Computed values

With PBEsol, we obtain for the cesium hexaiodostannate (111) surface (space group Fm-3m) (13.3 Å film) an electron affinity of 5.4 eV.
With PBE, we obtain for the neutral Sr vacancy (site 1 of 3) in Sr5CdO6 (space group Pmmm) (24-atom cell) a net spin moment of the cell of 1.999 μB and a largest spin moment on one atom of 0.282 μB.
Calculations on a substitutional Pb impurity at the Ga site in InGaS3 (space group R3c) (1 in 8) with PBEsol yield a lattice constant a of 6.412 Å, a lattice constant c of 17.26 Å, a mean distance from the doped site to its 6 nearest neighbours of 2.732 Å and a change in volume per atom of 3.245 %.
With PBEsol0, we obtain for selenium (space group P3121) a calculated widest gap near the Fermi level of 1.728 eV and a calculated gap between filled and empty levels of 1.728 eV. In the lab, it shows a band gap of 1.86 eV.
With PET-OMAD-S (machine-learned potential), we obtain for Si3Ge (space group P-4m2) a bulk modulus of 82 GPa.
Calculations on Ru3Ag (space group P4/mmm) with PBEsol yield an elastic constant C33 of 322.4 GPa, an elastic constant C44 of 137.9 GPa, a Poisson's ratio (Hill average) of 0.298, a longitudinal speed of sound in a polycrystal of 5.795 km/s, a transverse speed of sound in a polycrystal of 3.108 km/s and an elastic Debye temperature of 427.0 K.
With r²SCAN+rVV10, we obtain for a sheet of AuH4CoO4 (space group P-1) (2 layers) an ionization energy of 3.3 eV.
With r²SCAN+rVV10, we obtain for a two-dimensional crystal of HfTeS2 (space group P21/m) (2 layers) a density of states within about 0.2 eV of the Fermi level of 0.105 states/eV per atom.